* InGaZnO4 in the amorphous state, O atom (bonded to 1 In, 1 Ga and 1 Zn; 2.71 Å from the defect) at interstitial H (charge +1; as a hydroxyl; nearest metals Zn at 2.5 Å, Ga at 2.5 Å, In at 2.6 Å, Zn at 2.6 Å and In at 2.9 Å): DFT (r2SCAN) (remark: such values missed their lab check; a learned potential made the glass; includes a lasting rearrangement of the glass) C_Q(¹⁷O) 4.40 MHz, EFG tensor asymmetry 0.49